DFT results

Crystal & Space group & Case & Functional & Remark & Formation enthalpy [eV] \\
\hline
Pt$_4$SSe$_3$Te$_4$ & P3m1, no. 156 & neutral selenium antisite on the platinum site (site 1 of 4), 36-atom supercell, elemental reference states & DFT-LDA & doubtful: it includes the strain energy of another functional's geometry & 1.18 \\
half-Heusler TaFeSb & F$\bar{4}$3m, no. 216 & neutral iron antisite on the antimony site, 24-atom supercell, elemental reference states & LAK & doubtful: it includes the strain energy of another functional's geometry & 2.40 \\
Zr2Ga & I4/mcm & neutral O interstitial, 24-atom cell, Zr-rich & DFT (PBEsol) & - & -5.08 \\
tantalum niobium carbide (TaNbC) & P3m1, no. 156 & neutral niobium antisite on the tantalum site, 27-atom supercell, elemental reference states & DFT (PBEsol) & doubtful: it includes the strain energy of another functional's geometry & 0.13 \\
δ′-niobium nitride & - & neutral niobium vacancy, supercell size: 36 atoms, chemical potential limit: N-rich & r2SCAN+D3(BJ)-ATM & - & -0.20 \\
tantalum tungsten nitride (TaW$_7$N$_8$) & Pm, no. 6 & neutral nitrogen vacancy (site 8 of 8), 32-atom supercell, elemental reference states & r2SCAN+D3(BJ)-ATM+SOC & doubtful: it includes the strain energy of another functional's geometry & 0.62 \\
ordered Ge$_{0.5}$Si$_{0.5}$O$_2$ & Cmmm, no. 65 & neutral oxygen vacancy (next to 1 Ge and 2 Si), biaxial ε$_∥$ = +2% on (001) ≡ {001}_tet, 24 atoms/cell, μ$_i$ from the pure elements & DFT (PBE) & doubtful: it includes the strain energy of another functional's geometry & 4.38 \\
rock-salt scandium antimonide & - & neutral antimony vacancy, supercell size: 32 atoms, chemical potential limit: Sb-rich & MACE-MPA-0 (machine-learned potential) & - & 2.66 \\
Sn2GeSi3N8 & Pm & neutral Si vacancy (site 2 of 3), 28-atom cell, from the pure elements & DFT (PBE) & - & 10.69 \\
Cu$_2$NF & P$\bar{4}$m2, no. 115 & neutral nitrogen vacancy, 32-atom supercell, elemental reference states & PET-MAD-S 1.6 (machine-learned potential) & - & -1.93 \\
ZrTi3Si8 & C222 & neutral Ti vacancy (14-fold site), 36-atom cell, from the pure elements & SevenNet-0 (machine-learned potential) & - & 2.96 \\
ordered In$_{0.5}$Ga$_{0.5}$N & P3m1, no. 156 & neutral nitrogen vacancy (next to 1 Ga and 3 In), 36-atom supercell, elemental reference states & DFT (PBE) & - & 1.29 \\
ordered WS$_{1.2}$Se$_{0.8}$ & Cm, no. 8 & neutral interstitial selenium, 30-atom supercell, elemental reference states & PET-OMat-S+D3(BJ) (machine-learned potential) & - & 3.66 \\
IrCu intermetallic & P4/mmm, no. 123 & neutral iridium vacancy, supercell size: 32 atoms, chemical potential limit: Cu-rich & DFT (PBEsol) & - & 1.17 \\
ordered HfS$_{1.5}$Te$_{0.5}$ & P3m1, no. 156 & neutral tellurium vacancy, 24-atom supercell, elemental reference states & DFT (PBE) & doubtful: it includes the strain energy of another functional's geometry & 2.59 \\
β-MoGe2 & I4/mmm & neutral Ge vacancy, 27-atom cell, Ge-rich & AM05 & doubtful: it includes the strain energy of another functional's geometry & 2.39 \\
Cu$_2$FeGeS$_4$ & I$\bar{4}$2m, no. 121 & neutral germanium vacancy, 32-atom supercell, elemental reference states & r2SCAN meta-GGA & not the ground state; doubtful: it includes the strain energy of another functional's geometry & 2.39 \\
ordered Sn$_{0.25}$Ge$_{0.75}$ & P3m1, no. 156 & neutral tin antisite on the germanium site (site 5 of 6), supercell size: 32 atoms, chemical potential limit: Ge-rich & PET-MAD-S 1.6 (machine-learned potential) & - & -0.30 \\
GeSi3O8 & Cmmm & neutral He interstitial, 24-atom cell, from the pure elements & DFT (PBEsol) & - & 2.89 \\
Mg$_4$S$_2$SeTe & P3m1, no. 156 & neutral magnesium vacancy (next to 3 S and 1 Se), 32-atom supercell, elemental reference states & DFT (PBE) & - & 4.81 \\
monoclinic Ga2S3 & Cc & neutral Ga vacancy (site 1 of 2), 30-atom cell, Ga-rich & DFT (PBE) & - & 3.69 \\
indium gallium magnesium oxide (InGaMgO$_4$) & R3m, no. 160 & neutral interstitial oxygen, 28-atom supercell, elemental reference states & DFT (PBEsol) & - & 1.64 \\
BeSO4 & I-4 & neutral F interstitial, 30-atom cell, from the pure elements & DFT (PBEsol) & - & 1.01 \\
chalcopyrite zinc silicon phosphide & I$\bar{4}$2d, no. 122 & neutral zinc vacancy, 32-atom supercell, elemental reference states & BLYP+D3(BJ) & doubtful & 3.24 \\
tungsten disulfide & P6$_3$/mmc, no. 194 & neutral interstitial lithium atom, supercell size: 24 atoms, chemical potential limit: W-rich & MACE-MPA-0+D3(BJ) (machine-learned potential) & - & -1.77 \\
SnBiSbTe4 & - & neutral Bi-on-Sn antisite in a sheet, 28-atom cell, from the pure elements & MACE-MPA-0 (machine-learned potential) & - & 0.13 \\
ZnIn2S4 & I41/amd & neutral S vacancy, 28-atom cell, from the pure elements & PBE+D3(BJ) & doubtful: it includes the strain energy of another functional's geometry & 2.70 \\
barium aluminum silicide (Ba$_3$Al$_2$Si$_2$) & Immm, no. 71 & neutral aluminum antisite on the silicon site, 35-atom supercell, elemental reference states & DFT (PBEsol) & - & 0.96 \\
Ga2AlPAs2 & Imm2 & neutral P-on-As antisite, 30-atom cell, from the pure elements & PET-OMat-S (machine-learned potential) & - & -0.18 \\
Al$_6$N$_5$P & Cm, no. 8 & neutral aluminum vacancy (site 1 of 6), 36-atom supercell, elemental reference states & DFT (PBEsol) & doubtful: it includes the strain energy of another functional's geometry & 1.61 \\
ordered W$_{0.5}$Mo$_{0.5}$Te$_2$ & P$\bar{6}$m2, no. 187 & neutral tellurium antisite on the tungsten site, 24-atom supercell, elemental reference states & PET-OMat-S (machine-learned potential) & doubtful: it includes the strain energy of another functional's geometry & 3.01 \\
Sr$_2$Ca$_2$Sb$_2$O & Imm2, no. 44 & neutral oxygen vacancy, 35-atom supercell, elemental reference states & r2SCAN meta-GGA & doubtful: it includes the strain energy of another functional's geometry & 6.64 \\